Crystal  Symmetry  Theory  E_f [eV atom⁻¹]
N4 Zr3  R-3m  PBEsol  -1.58